Computed values

hydrolytic cleavage of the silicon–carbon bond in SiF₃-CH₂CH₂SiH₃ (a molecular model for SiC or SiCO) by H₃O⁺ in aqueous acid, 3 extra explicit H2O, [etchant] = 1 M, associative pathway by LC-ωPBE-D3(BJ)/SMD//B3LYP-D4 (remark: this method missed its lab check; probably too high, as the hydronium must stay beside the bond) => Gibbs free energy of association of the separated reactants into the reactant complex at 25 °C 40.8 kJ mol⁻¹, Gibbs free energy of the intermediate (adduct) relative to the separated reactants at 25 °C 67.3 kJ mol⁻¹, Gibbs energy of the second transition state relative to the separated reactants (Si-O forms, Si-C breaks and 2 H transfers, 25 °C) 179.0 kJ/mol, Gibbs free energy change from the separated reactants to the product complex at 25 °C -30.2 kJ mol⁻¹